Simulation summary

* lithium strontium molybdenum nitride (LiSrMoN3) [Pna21, #33]: DFT (r2SCAN) ΔHf -0.92 eV atom⁻¹
* PaO(IO4) [P212121, #19]: DFT (r2SCAN) ΔHf -2.02 eV atom⁻¹
* Dion–Jacobson CsBa2Ta3O10: DFT (r2SCAN) ΔHf -3.17 eV atom⁻¹
* KLaO2 [R-3m]: DFT (r2SCAN) ΔHf -2.87 eV atom⁻¹
* lithium tetrahydroborate (LiBH4) [I-4, #82]: rev-vdW-DF2 ΔHf -0.32 eV atom⁻¹; vs experiment: LiBH4 (Pnma): formation enthalpy -190.8 kJ/mol (298 K)
* palladium tin phosphide (Pd5SnP) [P4/mmm, #123]: DFT (r2SCAN) ΔHf -0.55 eV atom⁻¹
* radium manganese gallium nitride (RaMnGaN4) [I-4, #82]: DFT (r2SCAN) ΔHf -0.23 eV atom⁻¹
* Nb3ReCo2 intermetallic [Fmm2, #42]: DFT (r2SCAN) ΔHf -0.09 eV atom⁻¹
* Sb2SiPO8Te(PO4) [P21/m, #11]: r2SCAN+rVV10 ΔHf -2.01 eV atom⁻¹
* magnesium platinum aluminum silicide (MgPt4AlSi) [P4/mmm, #123]: DFT (PBEsol) ΔHf -0.81 eV atom⁻¹
* LuPaTc2 intermetallic [Fm-3m, #225]: DFT (PBEsol) ΔHf -0.19 eV atom⁻¹
* Li2Cd2Zn intermetallic [R-3m, #166]: DFT (PBEsol) ΔHf -0.21 eV atom⁻¹